ZnGeN2(100) on top of ZnO(10-10) / r²SCAN+rVV10 / interfacial work of separation: 3.11 J/m2 / d_min (film–substrate): 1.85 Å / potential step due to the interface dipole: 0.496 eV
P63/mmc Ti2GaC(0001) on P-3m1 Ge2Sb2Te5(0001) / r²SCAN+rVV10 (remark: this method failed a lab check: work of separation) / interfacial work of separation: 2.37 J/m2
Im-3m Fe(111) on I4/mmm VNi3(101) / r²SCAN+rVV10 / interfacial work of separation: 5.40 J/m2 / d_min (film–substrate): 2.28 Å / ΔΦ (film relative to the substrate): -0.921 eV
AlSb/AlAsSb (Sb fraction 0.5625) heterostructure grown on InP0.75Sb0.25(001) / HSE06+SOC / E_c(second layer) - E_c(first layer): -0.225 eV / E_v(first layer) - E_v(second layer): 0.262 eV / calculated E_g(first layer): 1.35 eV / calculated E_g(second layer): 1.39 eV
Fm-3m PbS(100) on Fm-3m MgS(100) / r²SCAN+rVV10 / interfacial work of separation: 0.401 J/m2 / d_min (film–substrate): 2.74 Å / potential step due to the interface dipole: -0.242 eV
AuZn(110) on t-HfO2(100) / r²SCAN+rVV10 with HSE06 band edges (remark: this method failed a lab check: a barrier's change between two metals on one substrate) / φ_Bn: 2.60 eV / φ_Bp: 3.70 eV
Nb5Sn in C2/m, partner: MgO(001), face: (2 0 -1) / r²SCAN / work of adhesion to MgO(001) (r2SCAN): 0.65 J/m2
SiS2(110) on top of CdCN2(11-20), fit 3 / r²SCAN+rVV10 / interfacial work of separation: 0.224 J/m2 / d_min (film–substrate): 2.89 Å / potential step due to the interface dipole: -0.442 eV
SrZr0.75Sn0.25O3/Ba0.5Ca0.5Zr0.25Hf0.75O3 on Ba0.5Ca0.5Zr0.25Hf0.75O3(001) / a dielectric-dependent hybrid+SOC (remark: this method failed a lab check: barrier for electrons) / E_c(second layer) - E_c(first layer): -0.315 eV
PdAs2(100) on top of PtGeSe(010) / r²SCAN+rVV10 / d_min (film–substrate): 2.53 Å / potential step due to the interface dipole: -0.393 eV
PtSe2/MoSi2N4 vdW heterojunction / r²SCAN+rVV10 / binding energy between the layers: 16.7 meV/Å^2 / vertical distance between the layers: 3.42 Å / interface dipole barrier: 0.160 eV
MgO(001) (rock salt structure)/Au(111) interface / r²SCAN+rVV10 / interface distance d_int: 2.78 Å
SrH2(001) on top of tetragonal BaTiO3(100) / r²SCAN+rVV10 / interfacial work of separation: 1.64 J/m2 / d_min (film–substrate): 1.76 Å / potential step due to the interface dipole: -0.0748 eV
ZnO(0001)A on top of BAs(111)B / r²SCAN+rVV10 / interfacial work of separation: 3.50 J/m2 / d_min (film–substrate): 1.40 Å / potential step due to the interface dipole: -1.07 eV
Ag(100) on top of Ga2Te5(121) / r²SCAN+rVV10 (remark: this method failed a lab check: work of separation) / interfacial work of separation: 1.15 J/m2
Fd-3m SrPd2(110) on I41/amd HfSiO4(101) / r²SCAN+rVV10 (remark: this method failed a lab check: work of separation) / interfacial work of separation: 1.74 J/m2
R-3c IrF3(0001) on Fd-3m Si(111) / r²SCAN+rVV10 with HSE06 band edges / E_v(film) - E_v(substrate): -0.936 eV / E_c(film) - E_c(substrate): 1.18 eV
Sc3MnC3 in Cmcm / r²SCAN / volume per atom: 13.2 Å³ per atom
BaSnO3(100) with a TmNiSb(100) overlayer / r²SCAN+rVV10 with HSE06 band edges (remark: 4f levels left out) / E_v(film) - E_v(substrate): 3.37 eV / E_c(film) - E_c(substrate): 1.17 eV
amorphous MgO0.73N0.18 on a 4H-SiC substrate / dielectric-dependent PBE0 (remark: a learned potential made the glass) / calculated electronic band gap of the insulating layer: 3.82 eV
Bi2Te3/PbBi2Te4 vdW heterojunction / r²SCAN+rVV10 / binding energy between the layers: 14.0 meV/Å^2 / vertical distance between the layers: 3.57 Å / interface dipole barrier: 0.0146 eV
TiAl-terminated Ti3AlC(001) (antiperovskite structure)/W(110) interface / r²SCAN+rVV10 / interfacial work of separation: 4.06 J/m2 / W_ad (capped at 2γ_metal): 4.06 J/m2 / wetting angle: 87.8 deg / interface distance d_int: 2.18 Å
In0.1875Al0.75Ga0.0625As/GaAsP (P fraction 0.1875) heterostructure grown on GaAs(001) / HSE06+SOC / E_c(second layer) - E_c(first layer): -0.0839 eV / E_v(first layer) - E_v(second layer): -0.297 eV / calculated E_g(first layer): 1.84 eV / calculated E_g(second layer): 1.46 eV
R-3 NiTiO3(10-11) on I41/amd NbBO4(110) / r²SCAN+rVV10 with HSE06 band edges / E_v(film) - E_v(substrate): 0.704 eV / E_c(film) - E_c(substrate): 0.567 eV
AuSn4(001) on top of Ba3V2O8(0001) / r²SCAN+rVV10 (remark: this method failed a lab check: work of separation) / interfacial work of separation: 0.391 J/m2
Zr3Ga5(112) in Cmcm / r²SCAN / surface energy: 1.58 J/m2
CoSi/SiGe(001) / r²SCAN / specific interfacial energy: 1.67 J/m2
CH on WS2 / r²SCAN+rVV10 with HSE06 band edges / E_c(top layer) - E_c(bottom layer): 2.74 eV
rhombohedral LaAlO3(0001) with a RhF3(01-12) overlayer / r²SCAN+rVV10 with HSE06 band edges / E_v(film) - E_v(substrate): -0.468 eV / E_c(film) - E_c(substrate): -2.51 eV
Mo2N(100) on top of W2B(211) / r²SCAN+rVV10 / interfacial work of separation: 4.49 J/m2 / d_min (film–substrate): 2.09 Å / ΔΦ (film relative to the substrate): -0.865 eV
Fm-3m LaSe(100) on Fm-3m LaP(100) / r²SCAN+rVV10 with HSE06 band edges (remark: this method failed a lab check: a barrier's change between two metals on one substrate) / φ_Bn: -0.396 eV / φ_Bp: 0.470 eV
NdGa2(10-12) on top of LaGa2(10-12), fit 3 / r²SCAN+rVV10 / interfacial work of separation: 2.97 J/m2 / d_min (film–substrate): 2.48 Å / ΔΦ (film relative to the substrate): -1.33 eV